First-principles data

ωB97X-D3(BJ) gives the gas-phase protolysis transition state [VCl4···(CH3)3CNH2]‡ leading to V((CH3)3CNH)Cl3 + HCl (doublet path) a V-Cl distance (breaking bond) of 2.90 Å, a V-Cl Mayer bond order (breaking bond) of 0.34, a H-N distance (breaking bond) of 1.38 Å, a H-N Mayer bond order (breaking bond) of 0.28, a V-N distance (forming bond) of 1.89 Å and a V-N Mayer bond order (forming bond) of 0.95.